First-principles data

Formula	Space group	Method	Result
Fe7(PO4)6	P-1	r2SCAN+U	Fe 3d orbital occupancy per atom 5.8; occupied Fe 3d band center relative to the valence band maximum -5.47 eV; P 3p orbital occupancy per atom 1.0; occupied P 3p band center relative to the valence band maximum -6.74 eV; O 2p orbital occupancy per atom 5.1; occupied O 2p band center relative to the valence band maximum -4.55 eV
magnesium tin vanadium oxide (Mg30SnVO32)	#123	r2SCAN+U	Sn 5s orbital occupancy per atom 1.7; occupied Sn 5s band center relative to the valence band maximum -4.81 eV; Sn 5p orbital occupancy per atom 1.1; occupied Sn 5p band center relative to the valence band maximum -6.78 eV; V 3d orbital occupancy per atom 3.6; occupied V 3d band center relative to the valence band maximum -1.48 eV
intermetallic Ba5SrAg2	#71	r²SCAN	Ba 5p orbital occupancy per atom 6.0; occupied Ba 5p band centre relative to EF -14.76 eV; Ag 4d orbital occupancy per atom 9.9; occupied Ag 4d band centre relative to EF -5.10 eV
LiAc2RuO6	P21/c	r²SCAN	O 2p orbital occupancy per atom 4.8; occupied O 2p band center relative to the valence band maximum -2.62 eV
NaSnBrCl2	#11	r2SCAN+rVV10	Sn 5s orbital occupancy per atom 1.9; occupied Sn 5s band center relative to the valence band maximum -4.79 eV; Sn 5p orbital occupancy per atom 1.4; Br 4p orbital occupancy per atom 5.6; occupied Br 4p band center relative to the valence band maximum -1.27 eV; Cl 3p orbital occupancy per atom 5.5
C16H12CdN2O8	#13	r2SCAN+rVV10	C 2p orbital occupancy per atom 2.6; occupied C 2p band center relative to the valence band maximum -5.16 eV; O 2p orbital occupancy per atom 4.7; occupied O 2p band center relative to the valence band maximum -2.48 eV
C2H6AlCl3Te	Pbcm	r2SCAN+rVV10	Al 3p orbital occupancy per atom 1.5; C 2p orbital occupancy per atom 3.5; occupied C 2p band center relative to the valence band maximum -4.00 eV; H 1s orbital occupancy per atom 0.7; occupied H 1s band center relative to the valence band maximum -5.51 eV; Te 5s orbital occupancy per atom 1.7
lanthanum iridium germanide (La4Ir2Ge)	#122	r²SCAN	Ge 4s orbital occupancy per atom 1.4; occupied Ge 4s band centre relative to EF -7.83 eV; Ge 4p orbital occupancy per atom 3.0; occupied Ge 4p band centre relative to EF -1.51 eV